Computed values

pyridine adsorbed on bare monoclinic HfO2(001) (adsorbed as the whole molecule, 0.95 per square nanometre) was studied in r2SCAN+rVV10 (remark: the surface is metastable, as it has a lower form; a bond of the surface opens), where its shortest adsorbate–surface N–Hf distance equals 2.28 Å and its largest adsorption-induced change in C-N bond length equals 0.012 Å.